We ran ωB97X-D3(BJ) on gaseous ScEt2(NH2)⁺ (doublet, cation of: amidodiethylscandium) and found that its length of the shortest bond between central Sc and ligand C is 2.094 Å, its max. central atom-ligand distance d(Sc-C) is 2.523 Å, its Sc–N interatomic distance is 1.931 Å, its angle C-Sc-C is 118 °, its smallest carbon–scandium–nitrogen angle is 114 ° and its maximum bond angle θ(C-Sc-N) is 125 °.

When gaseous Sc(vinyl)3⁺ (doublet, rearranged, cation of: trivinylscandium) is calculated with ωB97X-D3(BJ), the smallest Sc–C separation is 2.073 Å.